{"formula": "one F atom on free-standing monolayer h-BN with a four-atom hole (one N and its three neighbours)", "xc": "RPBE-D3(0) on r2SCAN+rVV10 geometries", "remark": "r2SCAN+rVV10 missed the one such barrier measured; bonds of the sheet break open; partly strain, at r2SCAN+rVV10's lattice constant", "energy relative to the free atom (at the transition state for passing through) [eV]": -2.39, "energy relative to ½ F2 (at the transition state for passing through) [eV]": -1.41, "energy relative to an adatom on the pristine sheet (at the transition state for passing through) [eV]": -0.59}
{"formula": "wurtzite gallium mononitride", "case": "Ga-site Tc, q = 0", "xc": "r²SCAN", "remark": "such values missed their lab check", "initial-state N 1s binding-energy shift from the perfect crystal (mean over 3 atoms 2.0 Å from the defect's centre) [eV]": 0.14, "initial-state N 1s binding-energy shift from the perfect crystal (one atom 2.1 Å from the defect's centre) [eV]": 0.03, "initial-state N 1s binding-energy shift from the perfect crystal (one atom 3.1 Å from the defect's centre) [eV]": 0.17}
{"formula": "zincblende cadmium telluride", "sg": "F4̄3m", "case": "Hᵢ–Na_Cd pair, most stable geometry for each charge state", "xc": "DD-r2SCAN", "remark": "not checked against measurements", "lowest principal value of the elastic dipole (positive if it expands the crystal) (charge 0) [eV]": -0.4, "middle principal value of the elastic dipole (positive if it expands the crystal) (charge 0) [eV]": 3.5, "highest principal value of the elastic dipole (positive if it expands the crystal) (charge 0) [eV]": 3.5}
{"formula": "additional Ir atom in phosphosilicate glass (PSG) containing one P atom for every eight Si atoms", "case": "charge state -1, E_F at midgap, averaged over the lowest-energy site of each cell", "xc": "HSE06 on r2SCAN geometries", "remark": "not checked against measurements; the glass is a bond-switching model", "solution energy (against a free Ir atom) [eV]": -0.95}
{"formula": "the gas-phase dissociation Ti(MeCp)H3 → Ti(MeCp)H2 + H", "xc": "r2SCAN-D4//ωB97X-D3(BJ)", "remark": "not checked against measurements", "bond dissociation energy at 0 K [eV]": 2.52}
{"formula": "diamond cubic silicon", "sg": "Fd3̄m", "case": "Sb_Si–C_Si pair, total magnetic moment 0 μB for q = +1 and 1 μB for q = 0", "xc": "HISS", "remark": "the pair isn't bound at some charges; from an extrapolated curve; such values missed their lab check", "relaxation energy (charge 0, from the geometry of charge +1) [eV]": 0.39, "Huang Rhys factor (charge 0, from the geometry of charge +1)": 18}
{"formula": "O on C's site near the interface of SiO2 on the polar faces of 4H-SiC", "case": "3.6 Å into the 4H-SiC from interface 2, the C face, (000-1), of 4H-SiC against SiO2, at a site bonded to 4 Si", "xc": "HISS", "remark": "one site in one model; the same calculation in HSE06 missed its lab check", "transition level above valence band of 4H-SiC (+2/0) [eV]": 1.77}
{"formula": "(0001) face of alpha-quartz SiO₂ bearing 9.7 geminal silanols per square nanometer", "case": "etch step (*O)SiF3 + CH3F(g) → *OCH3 + SiF4(g) (CH3F breaking the last Si-O back bond; once the site has reacted with 1 HF), lateral cell size: 1.44 nm²", "xc": "HSE06-D3(BJ)//r2SCAN+rVV10 with a ωB97M-V cluster correction", "remark": "not checked against measurements", "adsorption energy before reaction (negative if bound) [eV]": -0.36}
{"formula": "amorphous mixed oxide of indium, gallium and zinc in the atomic proportions 1:4:1", "case": "O atom (bonded to 1 In and 2 Ga; 3.14 Å from the defect) at an O vacancy (charge 0; the missing O was bonded to 2 Ga and 1 Zn; nearest metals Zn at 1.3 Å, Ga at 1.5 Å, Ga at 2.9 Å, Ga at 3.2 Å and Ga at 3.3 Å)", "xc": "LAK on r2SCAN geometries", "remark": "such values missed their lab check; a learned potential made the glass; the sign means little, as η is near 1", "quadrupole coupling C_Q of ¹⁷O [MHz]": -3.49}
{"formula": "wurtzite-phase Al₀.₆₇Sc₀.₃₃N (0001) layer between two grounded Ti-terminated TiN (111) contacts", "case": "8 cation planes thick, ordered alloy with zigzag chains of the rarer cation, rock-salt TiN strained to fit the film, abrupt single-domain model, with Ru in place of the metal of the electrode's first plane at its top interface, at the bottom electrode", "xc": "TASK on r2SCAN+rVV10 geometries", "remark": "the same calculation in r2SCAN+rVV10 missed its lab check; the electrode is strained by up to 5.6%; an electrode reconstructed; includes any change in the interface's bonding", "change in the electron barrier on polarization switching (pointing away from the electrode minus toward it) [eV]": -1.14}
{"formula": "Al(dmap)Cl2 adsorbed on Al/Cu-terminated θ-CuAl2(101)", "case": "dmap: 1-dimethylamino-2-propoxide", "xc": "rev-vdW-DF2", "remark": "this method missed its lab check on binding energies", "harmonic free energy of adsorption at 10 Pa (200 °C) [eV]": -0.28, "harmonic free energy of adsorption at 10 Pa (300 °C) [eV]": 0.00, "harmonic free energy of adsorption at 10 Pa (400 °C) [eV]": 0.28}
{"formula": "β-ZrF₄ (1̄11) facet", "case": "reaction Zr* + 4 F* + 3 H(Me2amd)(g) → Zr vacancy + ZrF(Me2amd)3(g) + 3 HF(g) (Me2amd = N,N'-dimethylacetamidinate) at a top Zr atom (originally bonded to 6 F), in-plane supercell area: 1.80 nm2", "xc": "rev-vdW-DF2//r2SCAN+rVV10", "remark": "r2SCAN+rVV10 missed its lab check on which materials etch", "overall reaction energy per atom removed [eV]": 3.50}
{"formula": "trinickel silicide", "sg": "Pm3̄m", "case": "vacancy-mediated gallium diffusion, Ni-site substitutional–vacancy pair, vacancy also on the Ni site", "xc": "PBEsol on r2SCAN geometries", "remark": "not checked against measurements", "solute-vacancy binding energy (positive if they attract) [eV]": 0.21}
{"formula": "insertion reaction Ta(CH₃)₃Cl₂ + SiF₂ → Ta(SiF₂CH₃)(CH₃)₂Cl₂ in the gas phase", "xc": "PBE0-D3(BJ) on a saddle from the learned potential OrbMol-v2", "remark": "not checked against measurements; DFT didn't confirm this saddle", "transition-state electronic energy relative to the separated reactants (singlet path) [kJ/mol]": -23.9}
{"formula": "CH₃CH₂I* → CH₂CH₂I* + H* on Cp-precovered Rh(111) (1.9 Cp/nm²)", "case": "periodic surface cell of 1.57 square nanometres", "xc": "optB88-vdW//rev-vdW-DF2", "remark": "the same calculation in rev-vdW-DF2 missed its lab check on clean surfaces' barriers; any barrier to entering the layer is left out; only an estimate, as no saddle converged; further bonds break past the saddle", "energy of the transition state relative to the gas-phase reactant [eV]": -0.27}
{"formula": "gaseous BeF", "case": "name: beryllium monofluoride", "xc": "binary-encounter-Bethe (BEB) theory on Hartree-Fock orbitals with an ωB97M-V threshold", "remark": "this method missed its lab check", "peak total electron-impact ionization cross section [Å²]": 2.82}
{"formula": "dimolybdenum carbide", "sg": "Pbcn", "case": "S bound to the Mo vacancy, S in a Mo vacancy surrounded by 4 Mo and 2 C, C host atoms displaced from ideal sites, vacancy creation included, S supplied from S₂ gas, removed Mo to pure Mo", "xc": "r²SCAN", "remark": "not checked against measurements", "solution energy (without zero-point energy) [eV]": 2.03, "solution energy (with zero-point energy) [eV]": 2.06}
{"formula": "an O vacancy holding one H in amorphous In-Ga-Sn-Zn oxide (In:Ga:Sn:Zn = 2:1:1:2)", "case": "charge -1, with H bonded to In at 1.75 Å, Zn at 2.10 Å, and 2.71 Å from the nearest O", "xc": "r²SCAN", "remark": "a learned potential made the glass; this method's wavenumbers just missed their lab check", "highest harmonic wavenumber of H [cm-1]": 1682, "Bader charge of H [e]": -0.41}
{"formula": "zincblende zinc sulphide", "sg": "F4̄3m", "case": "point defect Ti_Zn", "xc": "DD-RSH-CAM", "remark": "this method missed its lab check on levels", "emission width at 300 K (hole capture at charge 0) [eV]": 0.37}
{"formula": "amorphous indium-zinc oxide (2:1 In:Zn)", "case": "In atom (bonded to 6 O; 3.86 Å from the defect) at an O vacancy (charge 0; the missing O was bonded to 1 In and 3 Zn; nearest metals Zn at 1.9 Å, In at 2.2 Å, Zn at 2.3 Å, Zn at 2.3 Å and In at 3.3 Å)", "xc": "HSE06 on r2SCAN geometries", "remark": "such values missed their lab check, which had only other elements; a learned potential made the glass; includes a lasting rearrangement of the glass", "quadrupole coupling C_Q of ¹¹⁵In [MHz]": 288}
{"formula": "gaseous InF2(NH2)", "case": "name: amidodifluoroindium", "xc": "binary-encounter-Bethe (BEB) theory on G0W0 levels//ωB97X-D3(BJ)", "remark": "not checked against measurements", "total electron-impact ionization cross section at 12 eV [Å²]": 0.0997, "total electron-impact ionization cross section at 15 eV [Å²]": 0.595, "total electron-impact ionization cross section at 20 eV [Å²]": 2.19, "total electron-impact ionization cross section at 30 eV [Å²]": 4.75, "total electron-impact ionization cross section at 50 eV [Å²]": 7.60, "total electron-impact ionization cross section at 70 eV [Å²]": 8.67}
{"formula": "beta-gallium(III) oxide", "case": "Ge_Ga–Be_Ga pair, charge 0, on the Ga site with 4 O at 1.84 to 1.87 Å, atom: O with 1 Be at 1.73 Å, 1 Ge at 1.76 Å and 1 Ga at 2.00 Å, 1.7 Å from the defect", "xc": "PBEsol ΔSCF on r2SCAN geometries", "remark": "such values missed their lab check", "core-level O 1s binding-energy shift (relative to the same site in the perfect crystal) [eV]": 0.24, "core-level O 1s binding-energy shift (relative to the mean over O's sites in the perfect crystal) [eV]": 0.35}
{"formula": "amorphous indium antimony oxide (In:Sb = 5:1 in atomic ratio) with interstitial hydrogen", "case": "charge +1, hydroxyl O bonded to In at 2.16, 2.19 and 2.32 Å, next O at 1.79 Å from H", "xc": "r²SCAN", "remark": "a learned potential made the glass; this method's wavenumbers just missed their lab check", "harmonic O-H stretch wavenumber [cm-1]": 3253, "O-H bond length [Å]": 0.990, "Bader charge of H [e]": 0.62}
{"formula": "copper", "sg": "Fm3̄m", "case": "Ni-F complex formed by replacing two Cu atoms with one Ni and one F, separated by 4.33 Å in a supercell with 108 lattice sites, nominal site-to-site distance 4.37 Å, 1 host atom adjacent to both", "xc": "RPBE on rescaled r2SCAN geometries", "remark": "the same calculation in r2SCAN missed its lab check on indium's pairs in Cu and Ag", "binding energy (positive if they attract) [eV]": -0.005}